DFT results

formula	symmetry	theory	result
orthorhombic Y2Rh3Sn5	Cmc2_1	r²SCAN	Y 4d partial density of states at the Fermi level per eV per Y atom 0.48; Rh 4d partial density of states at the Fermi level per eV per Rh atom 0.37; Sn 5s partial density of states at the Fermi level per eV per Sn atom 0.040; Sn 5p partial density of states at the Fermi level per eV per Sn atom 0.29
ZnCrSnS4	Imma	r²SCAN	Zn 3d partial density of states at the Fermi level per eV per Zn atom 0.005; Cr 3d partial density of states at the Fermi level per eV per Cr atom 1.07; Sn 5s partial density of states at the Fermi level per eV per Sn atom 0.43; Sn 5p partial density of states at the Fermi level per eV per Sn atom 0.043; S 3p partial density of states at the Fermi level per eV per S atom 0.23
Sc2TiAl	P4/mmm	r²SCAN	Sc 3d partial density of states at the Fermi level per eV per Sc atom 0.66; Ti 3d partial density of states at the Fermi level per eV per Ti atom 0.65; Al 3p partial density of states at the Fermi level per eV per Al atom 0.23
orthorhombic La3BiTe2	Immm	r²SCAN+rVV10	La 5d partial density of states at the Fermi level per eV per La atom 0.78; La 4f partial density of states at the Fermi level per eV per La atom 0.18; Bi 6s partial density of states at the Fermi level per eV per Bi atom 0.004; Bi 6p partial density of states at the Fermi level per eV per Bi atom 0.11; Te 5s partial density of states at the Fermi level per eV per Te atom 0.003; Te 5p partial density of states at the Fermi level per eV per Te atom 0.061
Ca3Pd7P4	C2/m	r²SCAN	Ca 3d partial density of states at the Fermi level per eV per Ca atom 0.23; Pd 4d partial density of states at the Fermi level per eV per Pd atom 0.37; P 3p partial density of states at the Fermi level per eV per P atom 0.57
TlBa6I5	C2/m	r²SCAN+rVV10	Tl 6s partial density of states at the Fermi level per eV per Tl atom 0.002; Tl 6p partial density of states at the Fermi level per eV per Tl atom 0.35; Ba 5d partial density of states at the Fermi level per eV per Ba atom 0.66; I 5p partial density of states at the Fermi level per eV per I atom 0.036
monoclinic CrPd3Cu	C2/c	r²SCAN	Cr 3d partial density of states at the Fermi level per eV per Cr atom 1.37; Pd 4d partial density of states at the Fermi level per eV per Pd atom 0.57; Cu 3d partial density of states at the Fermi level per eV per Cu atom 0.15
PdCuAl3	P3m1	r²SCAN	Pd 4d partial density of states at the Fermi level per eV per Pd atom 0.097; Cu 3d partial density of states at the Fermi level per eV per Cu atom 0.055; Al 3p partial density of states at the Fermi level per eV per Al atom 0.19
tetragonal Ba2Pd	I4_1/amd	r²SCAN	Ba 5d partial density of states at the Fermi level per eV per Ba atom 0.61; Pd 4d partial density of states at the Fermi level per eV per Pd atom 0.027
monoclinic Sr3Au3Si	C2/m	r²SCAN	Sr 4d partial density of states at the Fermi level per eV per Sr atom 0.45; Au 5d partial density of states at the Fermi level per eV per Au atom 0.054; Si 3p partial density of states at the Fermi level per eV per Si atom 0.49
orthorhombic AuZn2	Cmcm	r²SCAN	Au 5d partial density of states at the Fermi level per eV per Au atom 0.058; Zn 3d partial density of states at the Fermi level per eV per Zn atom 0.005
orthorhombic Nb5Ga2Sn	Fmmm	r²SCAN	Nb 4d partial density of states at the Fermi level per eV per Nb atom 0.91; Ga 4s partial density of states at the Fermi level per eV per Ga atom 0.016; Ga 4p partial density of states at the Fermi level per eV per Ga atom 0.17; Sn 5s partial density of states at the Fermi level per eV per Sn atom 0.022; Sn 5p partial density of states at the Fermi level per eV per Sn atom 0.14
Rh2VGe	I4/mmm	r²SCAN	Rh 4d partial density of states at the Fermi level per eV per Rh atom 0.25; V 3d partial density of states at the Fermi level per eV per V atom 0.87; Ge 4s partial density of states at the Fermi level per eV per Ge atom 0.016; Ge 4p partial density of states at the Fermi level per eV per Ge atom 0.12
HfNiSi2	Immm	r²SCAN	Hf 5d partial density of states at the Fermi level per eV per Hf atom 0.66; Ni 3d partial density of states at the Fermi level per eV per Ni atom 0.63; Si 3p partial density of states at the Fermi level per eV per Si atom 0.22
monoclinic PdTeSe2	P2/c	r²SCAN	Pd 4d partial density of states at the Fermi level per eV per Pd atom 0.40; Te 5s partial density of states at the Fermi level per eV per Te atom 0.021; Te 5p partial density of states at the Fermi level per eV per Te atom 0.73; Se 4p partial density of states at the Fermi level per eV per Se atom 0.37
YbPdPb	P-62m	r²SCAN	Yb 5d partial density of states at the Fermi level per eV per Yb atom 0.44; Yb 4f partial density of states at the Fermi level per eV per Yb atom 1.66; Pd 4d partial density of states at the Fermi level per eV per Pd atom 0.17; Pb 6s partial density of states at the Fermi level per eV per Pb atom 0.027; Pb 6p partial density of states at the Fermi level per eV per Pb atom 0.60
hexagonal SrCa4InAl5	P-6m2	r²SCAN	Sr 4d partial density of states at the Fermi level per eV per Sr atom 0.54; Ca 3d partial density of states at the Fermi level per eV per Ca atom 0.37; In 5s partial density of states at the Fermi level per eV per In atom 0.016; In 5p partial density of states at the Fermi level per eV per In atom 1.30; Al 3p partial density of states at the Fermi level per eV per Al atom 0.30
monoclinic Ba3In7Sn4	C2/m	r²SCAN	Ba 5d partial density of states at the Fermi level per eV per Ba atom 0.36; In 5s partial density of states at the Fermi level per eV per In atom 0.11; In 5p partial density of states at the Fermi level per eV per In atom 0.26; Sn 5s partial density of states at the Fermi level per eV per Sn atom 0.074; Sn 5p partial density of states at the Fermi level per eV per Sn atom 0.24
orthorhombic CaYAuSi3	Fmmm	r²SCAN	Ca 3d partial density of states at the Fermi level per eV per Ca atom 0.36; Y 4d partial density of states at the Fermi level per eV per Y atom 0.99; Au 5d partial density of states at the Fermi level per eV per Au atom 0.092; Si 3p partial density of states at the Fermi level per eV per Si atom 0.17
monoclinic Ti4Cr2Ge3C3	C2/c	r²SCAN	Ti 3d partial density of states at the Fermi level per eV per Ti atom 1.12; Cr 3d partial density of states at the Fermi level per eV per Cr atom 1.29; Ge 4s partial density of states at the Fermi level per eV per Ge atom 0.027; Ge 4p partial density of states at the Fermi level per eV per Ge atom 0.21; C 2p partial density of states at the Fermi level per eV per C atom 0.081
monoclinic Y2AgGe2	C2/m	r²SCAN	Y 4d partial density of states at the Fermi level per eV per Y atom 0.72; Ag 4d partial density of states at the Fermi level per eV per Ag atom 0.064; Ge 4s partial density of states at the Fermi level per eV per Ge atom 0.021; Ge 4p partial density of states at the Fermi level per eV per Ge atom 0.20
cubic Sc3Ni20B6	Fm-3m	r²SCAN	Sc 3d partial density of states at the Fermi level per eV per Sc atom 0.28; Ni 3d partial density of states at the Fermi level per eV per Ni atom 0.59; B 2p partial density of states at the Fermi level per eV per B atom 0.31
rhombohedral V9W4	R-3m	r²SCAN	V 3d partial density of states at the Fermi level per eV per V atom 0.57; W 5d partial density of states at the Fermi level per eV per W atom 0.38
CoGa2Al6	Immm	r²SCAN	Co 3d partial density of states at the Fermi level per eV per Co atom 0.21; Ga 4s partial density of states at the Fermi level per eV per Ga atom 0.017; Ga 4p partial density of states at the Fermi level per eV per Ga atom 0.24; Al 3p partial density of states at the Fermi level per eV per Al atom 0.13